First-principles data

With DFT (PBEsol), we obtain for SrSn2Te3 in P-3m1 (remark: doubtful) a static dielectric constant κ of 67.3.